crystal & case & method & remark & +1/0 CTL referenced to the VBM of amorphous InGa$_{3}$Zn$_{2}$O$_{8}$ [eV] \\
\hline
an O vacancy near the interface of amorphous HfO2 on amorphous InGa3Zn2O8 & 2.6 Å into the amorphous InGa3Zn2O8 from interface 2, at a site bonded to 1 Ga + 1 In + 1 Zn & DFT-r2SCAN & one site in one model; a metastable level in HSE06; the glass itself may hold the carrier; the same calculation in HSE06 missed its lab check & 1.50 \\
an O vacancy near the interface of amorphous Al2O3 on amorphous InGa3Zn2O8 & 3.1 Å into the amorphous Al2O3 from interface 2, at a site bonded to 3 Al & HISS & one site in one model; one charge is only metastable; the same calculation in HSE06 missed its lab check & 4.27 \\